[PET-OMAD-S (machine-learned potential)] Mg2B (C2/m), (010) face, 9.4 Å thick layer: E_surf = 1.19 J/m2
[PET-OMat-S (machine-learned potential)] Zr3Al2 (P4_2/mnm), (100) face, 3.8 Å thick layer: E_surf = 1.79 J/m2
[r2SCAN+rVV10] YNi2In (P6_3/mmc), (10-10) face, 11.3 Å thick layer: E_surf = 1.90 J/m2
[HSE06] MgScAu2 (Fm-3m), (110) face, 14.0 Å thick layer (remark: doubtful: it includes the strain energy of another functional's geometry): E_surf = 1.11 J/m2